Calculated properties

Task: estimate the r²SCAN+rVV10 result for zinc-blende CdS (F-43m).
Answer: shear modulus G 16 GPa and elastic modulus (E) 44 GPa
In the lab, CdS (P63mc) shows a Young's modulus of 45 GPa. In the lab, CdS (hexagonal, P63mc) shows a shear modulus of 15 GPa (293 K, polycrystal average from single-crystal data).

Task: estimate the r²SCAN+rVV10 result for Sn4SI6 (C2/m, no. 12).
Answer: shear modulus G 10 GPa and elastic modulus (E) 26 GPa